Calculated properties

| compound | symmetry | case | functional | volume [Å³/atom] |
|---|---|---|---|---|
| Ba₃GaO | Pm3̄m, #221 | - | SevenNet-l3i5 (machine-learned potential) | 33.4 |
| CuGa2PSe2 | I-4m2 | - | DFT-HSE06 | 21.5 |
| SnSi₄Ge₂C | Pm, #6 | - | DFT-r2SCAN | 19.5 |
| SrAl₂C₂ | P3̄m1, #164 | -1% isotropic strain within the (0001) plane | DFT-PBEsol | 13.7 |
| AgHg₂BS₄ | I4̄, #82 | - | DFT-HSE06 | 20.8 |
| Rh₂CdIn | P4/mmm, #123 | - | HSE03 | 16.3 |
| Ga₃AlP₄ | P4̄m2, #115 | +0.75% isotropic strain within the (001) plane | GFN1-xTB (tight binding) | 22.4 |
| Ge₂Sn₃S₄Se₆ | P3m1, #156 | - | PET-OMat-S+D3(BJ) (machine-learned potential) | 22.9 |
| WFe₂ScN | P4/mmm, #123 | - | PET-OMat-S (machine-learned potential) | 12.8 |
| Pd₂AgSb | Fm3̄m, #225 | - | MACE-MPA-0 (machine-learned potential) | 17.6 |
| Ag₂CdSnS₄ | Pm, #6 | +3% [100] uniaxial strain | r2SCAN+rVV10 | 24.5 |
| La₂Au | Fm3̄m, #225 | - | SevenNet-0 (machine-learned potential) | 33.9 |